DFT results

- Sr2ScRuO6 (P4/mmm): SevenNet-0 (machine-learned potential) V/N 13.2 Å³ per atom